Simulation summary

formula; symmetry; functional; compression modulus [GPa]
Ba2PdPtTe2; Pc, monoclinic; r²SCAN; 60